Calculated properties

Task: estimate the r²SCAN+rVV10 result for AlN with dual cation substitution by Mg (16.7%) and Hf (16.7%) in the layered-hexagonal (h-BN-type) phase, layers held planar (0% biaxial strain relative to the wurtzite phase's (0001) plane, one Al32Mg8Hf8N48 SQS cell).
Answer: Q_Bader(Al), mean 2.52 e, Q_Bader(Mg), mean 1.70 e, Q_Bader(Hf), mean 2.31 e and Q_Bader(N), mean -2.35 e

Q: What does r²SCAN+rVV10 give for rock salt AlN with Dy on 25% of the cation sites (stress-free, one quasi-random Al36Dy12N48 cell)?
A: The Q_Bader(Al), mean is 2.50 e, the Q_Bader(Dy), mean is 1.90 e and the Q_Bader(N), mean is -2.35 e.

Task: estimate the r²SCAN+rVV10 result for Hf0.5Zr0.5O2:Al,H (Pbcn, Al cation fraction 3.12%, H anion fraction 1.56%) (zero stress, one Zr16Hf15AlO63H special quasirandom structure (SQS)).
Answer: Q_Bader(Al), mean 2.58 e, Q_Bader(Hf), mean 2.73 e, Q_Bader(Zr), mean 2.70 e, Q_Bader(O), mean -1.37 e and Q_Bader(H), mean -0.66 e

Task: estimate the r²SCAN+rVV10 result for AlN with dual cation substitution by Mg (16.7%) and Zr (16.7%) in the layered-hexagonal (h-BN-type) phase, layers held planar (+3% biaxial strain relative to the wurtzite phase's (0001) plane, one Al32Mg8Zr8N48 SQS cell).
Answer: Q_Bader(Al), mean 2.51 e, Q_Bader(Mg), mean 1.70 e, Q_Bader(Zr), mean 2.29 e and Q_Bader(N), mean -2.34 e

Task: estimate the r²SCAN+rVV10 result for layered hexagonal (held flat) AlN with Y on 8.33% of the cation sites (clamped to the wurtzite phase's (0001) plane at -2% biaxial strain, one quasi-random Al44Y4N48 cell).
Answer: Q_Bader(Al), mean 2.52 e, Q_Bader(Y), mean 1.93 e and Q_Bader(N), mean -2.47 e

Q: What does r²SCAN+rVV10 give for HfO2:Al,P (3.12 and 3.12 cat%, respectively) in the monoclinic P21/c phase (zero stress, one Hf30AlPO64 special quasirandom structure (SQS))?
A: The Q_Bader(Al), mean is 2.60 e, the Q_Bader(Hf), mean is 2.72 e, the Q_Bader(P), mean is 3.85 e and the Q_Bader(O), mean is -1.38 e.

Q: What does r²SCAN+rVV10 give for AlN with dual cation substitution by Mg (8.33%) and Hf (8.33%) in the layered-hexagonal (h-BN-type) phase, layers held planar (+1% biaxial strain relative to the wurtzite phase's (0001) plane, one Al40Mg4Hf4N48 SQS cell)?
A: The Q_Bader(Al), mean is 2.52 e, the Q_Bader(Mg), mean is 1.70 e, the Q_Bader(Hf), mean is 2.33 e and the Q_Bader(N), mean is -2.44 e.

Q: What does r²SCAN+rVV10 give for B3-type AlN with cation-site occupancies of 16.7% B and 16.7% Gd (zero stress, one Al32B8Gd8N48 special quasirandom structure (SQS))?
A: The Q_Bader(Al), mean is 2.48 e, the Q_Bader(Gd), mean is 1.88 e, the Q_Bader(B), mean is 2.21 e and the Q_Bader(N), mean is -2.34 e.